Q: What does DFT-r2SCAN give for 193Ir Mössbauer spectroscopy of As4 Ir3 Sr2 (Fmmm, No. 69)?
A: The mean isomer shift against Ir metal is -0.60 mm/s.

Q: What does r2SCAN+rVV10 give for Ca1 S1 Sb2 Sr3 (Immm, No. 71)?
A: The bulk modulus is 40 GPa.

Q: What does DFT-r2SCAN give for C2 K2 O6 Rb1 (R3̄m, No. 166)?
A: The unscreened plasma energy of free electrons is 0.80 eV, the least unscreened plasma energy over polarisations is 0.11 eV, the lowest plasmon is 0.55 eV, the interband onset is 1.53 eV, the width of clear window above plasmon is 0.98 eV and the sunlight absorbed by an opaque piece is 93 %.

Task: estimate the DFT-r2SCAN result for C15 TaCo₂ (Fd3̄m, No. 227).
Answer: interband ε2 (3 eV) 20 and interband ε2 (5 eV) 9.7

Task: estimate the DFT-r2SCAN result for Pd1 Pt1 Zn3 (Cmcm, No. 63).
Answer: states at Fermi level with spin-orbit coupling 0.31 per eV per atom

Task: estimate the DFT-r2SCAN result for Au1 Ba2 Sn1 (P4/mmm, No. 123).
Answer: electrons per atom (filled shells, Ba 5p) 6.0, band centre from the Fermi level (filled shells, Ba 5p) -14.15 eV, electrons per atom (filled shells, Au 5d) 9.9, band centre from the Fermi level (filled shells, Au 5d) -4.45 eV, electrons per atom (filled shells, Sn 5s) 1.8 and band centre from the Fermi level (filled shells, Sn 5s) -6.69 eV

Task: estimate the r2SCAN+rVV10 result for In2 La5 Se2 (Cmce, No. 64).
Answer: nearest neighbours (In–In) 2.88 Å and nearest neighbours (La–Se) 3.05 Å

Task: estimate the DFT-r2SCAN result for TiAu2 (I4/mmm).
Answer: states at the Fermi level per eV per atom of its element (Ti 3d) 1.01 and states at the Fermi level per eV per atom of its element (Au 5d) 0.046

Task: estimate the r2SCAN shifted to the HSE06 gap result for BaSrSi4O4N4 (P1).
Answer: onset of direct absorption at 1 per μm 6.32 eV, theoretical onset above band gap 0.54 eV, onset of direct absorption at 10 per μm 7.08 eV, direct absorption at 589 nm 0.00 per μm and efficiency of an ideal solar cell 0.5 μm thick by direct absorption 0.0 %

Q: What does r2SCAN+rVV10 give for Ca1 F1 Se2 Sn1 (P4/nmm, No. 129)?
A: The mean Bader basin volume (Ca) is 12.4 Å³, the mean Bader basin volume (Sn) is 21.1 Å³, the mean Bader basin volume (Se) is 32.4 Å³ and the mean Bader basin volume (F) is 12.7 Å³.

Task: estimate the DFT-r2SCAN result for Fe1 Mg1 Sc4 (F4̄3m, No. 216).
Answer: energy of formation 0.04 eV per atom

Task: estimate the DFT-r2SCAN result for In1 Ni6 Te2 (I4mm, No. 107).
Answer: electrons per atom (filled shells, Ni 3d) 8.9, band centre from the Fermi level (filled shells, Ni 3d) -1.77 eV, electrons per atom (filled shells, In 5s) 1.3, band centre from the Fermi level (filled shells, In 5s) -6.82 eV, electrons per atom (filled shells, In 5p) 2.6 and band centre from the Fermi level (filled shells, In 5p) -3.84 eV

Task: estimate the DFT-r2SCAN result for Au1 Ba2 In4 Zn3 (P4̄m2, No. 115).
Answer: width of hyperbolic range 0.00 eV and mean interband ε2 from 800 to 2500 nm 28

Task: estimate the DFT-r2SCAN result for Pd6 Pt1 Ta1 (I4/mmm, No. 139).
Answer: electrons per atom (filled shells, Ta 5d) 3.6, band centre from the Fermi level (filled shells, Ta 5d) -3.82 eV, electrons per atom (filled shells, Pd 4d) 9.3, band centre from the Fermi level (filled shells, Pd 4d) -2.88 eV, electrons per atom (filled shells, Pt 5d) 8.9 and band centre from the Fermi level (filled shells, Pt 5d) -3.94 eV

Task: estimate the DFT-r2SCAN result for Ca2YMg5 (I4/mmm).
Answer: unscreened plasma energy of free electrons 4.05 eV, least unscreened plasma energy over polarisations 3.91 eV, lowest plasmon 10.40 eV, plasmonic quality −ε1/ε2 at 633 nm 0.67, sunlight absorbed by an opaque piece 34 % and daylight through a 10 nm film 33 %

Q: What does r2SCAN+U+rVV10 shifted to the HSE06 gap give for Cl5 Na2 V1 (C2/m, No. 12)?
A: The refractive index at long wavelengths is 1.72, the electronic permittivity is 2.96, the refractive index at 589 nm is 1.76, the birefringence at long wavelengths is 0.096, the birefringence at 589 nm is 0.117 and the Abbe number is 22.